Sn2ScYBaSe (#59), (001) slab by r²SCAN+rVV10 → specific surface energy 0.41 J/m^2
Re2Hf3N (#213), (111) slab by r2SCAN → specific surface energy 2.56 J/m^2
Th5Be4Ga2Ge2Si3 (Cmcm), (151) surface by r2SCAN → specific surface energy 1.33 J/m^2
BeNi2Co3Ge3 (#156), (01-12) slab by r2SCAN → specific surface energy 1.08 J/m^2
Tl2Ag5In5S12O48 (#10), (001) slab by r2SCAN (remark: may be polar) → specific surface energy 0.74 J/m^2
Ca3SrP2I2 (#166), (0001) slab by r2SCAN → specific surface energy 0.34 J/m^2
Al3O3N (#166), (01-12) slab by r2SCAN (remark: may be polar) → specific surface energy 1.98 J/m^2
Na7Be8MnSiO32As7 (#82), (101) slab by r2SCAN → specific surface energy 0.74 J/m^2
Cu2GeO3 (Cc), (010) surface by r2SCAN → specific surface energy 0.12 J/m^2
Ni4Ga2Ge5 (R-3m), (01-12) surface, no spin by PBEsol → specific surface energy 0.96 J/m^2
Hf5Pd3 (P63/mcm), (21-31) surface by r2SCAN (remark: perhaps lowered by a distortion) → specific surface energy 1.79 J/m^2
Zn31PbTe32 (#6), (114) slab by r²SCAN+rVV10 → specific surface energy 0.41 J/m^2
Ga4Co2Fe (#139), (213) slab by r2SCAN → specific surface energy 1.52 J/m^2
breithauptite (NiSb) (P63/mmc), (11-23) surface, no spin by PBEsol → specific surface energy 1.11 J/m^2
NaCo2O4 (R-3m), (0001) surface by r2SCAN → specific surface energy 0.62 J/m^2
In7Pd16Y6 (#225), (311) slab by r2SCAN → specific surface energy 1.32 J/m^2
(CO2)(TeF6) (R-3), (2-1-13) surface by r²SCAN+rVV10 → specific surface energy 0.11 J/m^2
InLa4RbTe4 (#10), (10-3) slab by PBEsol → specific surface energy 0.50 J/m^2
AlSi2C2N (#31), (010) slab, different surface termination by r2SCAN → specific surface energy 2.59 J/m^2
Zn3Ge2Se4S3 (#20), (011) slab by r2SCAN → specific surface energy 0.49 J/m^2
BiSn2Co3VTaTi (#8), (100) slab, nonmagnetic calculation by PBEsol (remark: may be polar) → specific surface energy 1.86 J/m^2
Hg2Ag3Sc (#11), (201) slab by r2SCAN → specific surface energy 0.88 J/m^2
In2C3N6 (#12), (110) slab by r²SCAN+rVV10 → specific surface energy 0.53 J/m^2
NdAl3C3 (R3m), (11-20) surface by r²SCAN+rVV10 → specific surface energy 2.00 J/m^2
V4Cr2N7 (#187), (10-17) slab by r2SCAN → specific surface energy 2.69 J/m^2
Cu2GeTeSe2 (Cc), (13-1) surface by r²SCAN+rVV10 → specific surface energy 0.52 J/m^2
RuSiAsP (#62), (100) slab by r2SCAN → specific surface energy 1.36 J/m^2
Pb3LiSiS4Br3 (#173), (10-10) slab, different surface termination by r2SCAN → specific surface energy 0.20 J/m^2
Cu4LiO8 (#12), (010) slab by r2SCAN → specific surface energy 0.20 J/m^2
TiTa2Fe2CoAs3 (Imm2), (112) surface, no spin by r2SCAN (remark: may be polar) → specific surface energy 2.48 J/m^2
Ag4SrBaSi2S8 (#16), (100) slab by r²SCAN+rVV10 → specific surface energy 0.50 J/m^2
ordered Hg0.75Zn0.25Se (#121), (001) slab by r²SCAN+rVV10 → specific surface energy 0.29 J/m^2